DFT results

Crystal  System  Functional  Remark  Result
surface-bound Ru(c-CCHCHCHCH) on Ru (10-15)  -  rev-vdW-DF2  this method missed its lab check  formation energy, ΔE_form, using solid Ru, CH4 gas and H2 gas as references 4.14 eV
the reaction CH3CH(CH3)O* → CH3CHCH3* + O* on Al-terminated Al3Ti(110)  -  harmonic transition-state theory on optB88-vdW//rev-vdW-DF2  the same calculation in rev-vdW-DF2 missed its lab check on barriers; the barrier may be too low, as DFT didn't follow the whole path  log10 of the rate constant of the forward reaction in s⁻¹ at 200 °C 7.4; log10 of the rate constant of the forward reaction in s⁻¹ at 300 °C 8.5; log10 of the rate constant of the forward reaction in s⁻¹ at 400 °C 9.3; 300 °C reverse rate constant per site at unit coverages, log10(k/s⁻¹) 0.9
CH3 on Mo(110) precovered with 1.7 ethylbenzene molecules per nm²  1.75 nm² cell, PhEt: ethylbenzene  r2SCAN+rVV10//rev-vdW-DF2  the same calculation in rev-vdW-DF2 missed its lab check on clean surfaces; the search may have missed a lower arrangement of the layer; the clean surface's cell may differ in width  shift in adsorption energy vs. the clean surface (positive if weaker) 0.07 eV
gaseous Ru(CO)(PMe3)⁺  doublet, cation of: carbonyl(trimethylphosphine)ruthenium  ωB97X-D3(BJ)  -  ZPE correction 3.380 eV